Calculated properties

[HSE06+BSE] Cl6GeNa2Sn [R3]: binding energy of the lowest direct exciton = 1.097 eV, energy of the lowest bright exciton = 3.629 eV, refractive index at 589 nm with excitons = 2.017
[HSE06+BSE] SnHfSi2O8 [C2/m], on the lattice of SnGeSi2O8: binding energy of the lowest direct exciton = 0.452 eV, refractive index at 589 nm with excitons = 1.963
[HSE06+BSE] GeHf2O8Zr [I-42m]: binding energy of the lowest direct exciton = 0.736 eV, energy of the lowest bright exciton = 5.377 eV, refractive index at 589 nm with excitons = 2.184
[HSE06+BSE] F3LiSn [R3m], same cell size and shape as LiGeF3: binding energy of the lowest direct exciton = 0.636 eV, energy of the lowest bright exciton = 4.441 eV, refractive index at 589 nm with excitons = 1.992